At the rev-vdW-DF2 level, the band of the O-H stretch of weakly hydrogen-bonded OH bonded to two Hf (the lower in wavenumber of 2 such; one mode per cell) at the reacting site before the step O-H* + O-HfCl3* → (O)2HfCl2* + HCl (earlier: HfCl4 binds at O-H and loses Cl as HCl) on amorphous HfO2 with a surface OH density of 6.7 nm⁻² (1.2 nm² cell) (remark: such values missed their lab check in r2SCAN+rVV10; one small patch, and a learned potential made the glass) shows a harmonic wavenumber of 3527 cm-1.
At the rev-vdW-DF2 level, the band of the O-H stretch of weakly hydrogen-bonded OH bonded to Si (one mode per cell) at the reacting site before the step O-SiMe3* + SiH2(NEt2)2 → O-SiH2(NEt2)* + SiMe3(NEt2) (earlier: SiMe3(NMe2) binds at O-H and loses NMe2 as HNMe2) on α-cristobalite SiO2(101) with 4.9 single silanols per nm² (1.6 nm² cell) (remark: such values missed their lab check in r2SCAN+rVV10) shows a harmonic wavenumber of 3535 cm-1.
At the DFT-PBEsol level, the band of the umbrella of CH3 bonded to Si (2 modes per cell) at the reacting site before the step O-H* + O-SiMe2(NMe2)* → (O)2SiMe2* + HNMe2 (earlier: SiMe2(NMe2)2 binds at O-H and loses NMe2 as HNMe2) on amorphous InGaZnO4 with a surface OH density of 6.9 nm⁻² (1.2 nm² cell) (remark: such values missed their lab check in r2SCAN+rVV10; one small patch, and a learned potential made the glass) shows a harmonic wavenumber (intensity-weighted mean) of 1214 cm-1.
At the DFT-r2SCAN level, interstitial F next to interstitial F in wurtzite GaN in P63mc (charge -1, Cs symmetry, local vibrational mode: the 4th highest of 4 found about its light atoms, in a phonon gap) (remark: its lab check passed, but had no case like this) shows a harmonic wavenumber of 351 cm-1.
At the DFT-PBEsol level, the band of the O-H stretch of OH bonded to Si (5 modes per cell) at the reacting site before the step O-H* + MoO2Cl2 → O-MoO2Cl* + HCl on Si(111), with one OH on each top Si atom (1.2 nm² cell) (remark: an idealized termination) shows a harmonic wavenumber (intensity-weighted mean) of 3664 cm-1.
According to HSE06 at r2SCAN's lattice, the (Al_Ge–P_Ge) defect complex in alpha-quartz GeO2 in P3121 (charge 0, C1 symmetry, local vibrational mode: the highest of 12, mainly a stretch of O-P) (remark: its lab check passed, but had no case like this) has a harmonic wavenumber of 1202 cm-1.
At the rev-vdW-DF2 level, the band of the O-H stretch of hydrogen-bonded OH bonded to two Al (the lower in wavenumber of 2 such; one mode per cell) at the reacting site before the step O-SiMe3* + AlMe3 → O-AlMe2* + SiMe4 (earlier: SiMe3(NMe2) binds at O-H and loses NMe2 as HNMe2) on hydroxylated α-Al2O3(0001) slab bearing 15.3 bridging OH per square nanometer of surface (1.4 nm² cell) (remark: such values missed their lab check in r2SCAN+rVV10) shows a harmonic wavenumber of 3441 cm-1.
At the HSE06 at r2SCAN's lattice level, the (O_As–V_Ga) defect complex in zinc-blende GaAs (charge -2, C3v symmetry, local vibrational mode: the only one, 2-fold degenerate) (remark: the cell may be too small) shows a harmonic wavenumber (64-site cell, one k-point) of 403 cm-1.
According to rev-vdW-DF2, the band of the rock of CH3 bonded to C (the 2nd highest in wavenumber of 3 such; one mode per cell) at the reacting site after the step AlMe2(OiPr) → AlMe(OiPr)* + Me* on bare Mo(110) (1.1 nm² cell) (remark: such values missed their lab check in r2SCAN+rVV10; the product may have lower forms) has a harmonic wavenumber of 1075 cm-1.
According to rev-vdW-DF2, the band of the Ru-C stretch of CH3 bonded to Ru (one mode per cell) at the reacting site after the step Pt(MeCp)Me3 → Pt(MeCp)Me2* + Me* on Ru(0001) + 1/4 ML O (hcp hollows, 2×2) (1.0 nm² cell) (remark: such values missed their lab check in r2SCAN+rVV10; the product may have lower forms) has a harmonic wavenumber of 460 cm-1.
At the r2SCAN+rVV10 level, the band of the bend of PH bonded to Ga, In and P (the higher in wavenumber of 2 such; one mode per cell) at the reacting site before the step Zn(CH3)2(g) + H* → ZnCH3* + CH4(g) (at a surface P atom; with one H on each dimer) on H-covered (2×2)-In0.5Ga0.5P(001) (1.3 nm² cell) shows a harmonic wavenumber of 753 cm-1 and a harmonic wavenumber with D in place of H of 544 cm-1.
At the HSE06 at r2SCAN's lattice level, the (C_i–C_i) defect complex in 4H-SiC in P63mc (4H polytype, charge +1, Cs symmetry, local vibrational mode: the 2nd highest of 4, shared by the defect's C and C) shows a harmonic wavenumber of 1343 cm-1.
According to DFT-PBEsol, the band of the Si-N stretch of NH bonded to Hf and Si (one mode per cell) at the reacting site after the step N-H* + Hf(NMe2)4 → N-Hf(NMe2)3* + HNMe2 on (0001) surface of β-Si3N4 bearing 6.0 NH2 and 6.0 NH per square nanometer (1.5 nm² cell) (remark: such values missed their lab check in r2SCAN+rVV10; the product may have lower forms) has a harmonic wavenumber of 869 cm-1.